Computed values

ordered Ge₀.₈Si₀.₂ (001) surface (space group C2/m, No. 12), H-terminated 5.5 Å slab
functional: DFT-LDA
remark: doubtful: it includes the strain energy of another functional's geometry
surface energy referenced to the bulk and molecular H₂: 0.194 J m⁻²

ordered Ge₀.₇₅Sn₀.₂₅ (110) surface (space group C2/m, No. 12), H-terminated 11.9 Å slab
functional: PET-OMat-S (machine-learned potential)
surface energy referenced to the bulk and molecular H₂: 0.347 J m⁻²

hexagonal-diamond germanium (10-11) surface, H-terminated 10.9 Å slab
functional: DFT-LDA
remark: doubtful: it includes the strain energy of another functional's geometry
surface energy referenced to the bulk and molecular H₂: 0.200 J m⁻²

ordered Sn₀.₅Ge₀.₅ (0001) surface (space group R-3m, No. 166), H-terminated 14.1 Å slab
functional: PBE+D3(BJ)
remark: doubtful: it includes the strain energy of another functional's geometry
surface energy referenced to the bulk and molecular H₂: 0.594 J m⁻²